formula	symmetry	functional	remark	energy of formation [eV/atom]
Ti3Rh	No. 225	vdW-DF-cx	not the ground state	-0.36
Hf2NbSb	No. 123	AM05	-	-0.35
AuCu2Zn	No. 47	HSE06	doubtful: it includes the strain energy of another functional's geometry	-0.11
BaSr3Ag4Se6	No. 8	r2SCAN	-	-1.39
InAl4SbP4	Cm	r2SCAN	-	-0.55
MgGa4O7	No. 15	r2SCAN	-	-2.22
BaPbSnO4	No. 63	HSE06	-	-1.79
zinc-blende Si0.5Ge0.5	No. 216	WC	-	0.02
RbLi2Sb	Fm-3m	HSE06	-	-0.49
ZrTiPt2Si2	No. 115	r2SCAN	-	-1.09
MgTiIrZn	F-43m	r2SCAN	-	-0.50
strontium tin oxide	No. 63	PBEsol	-	-2.27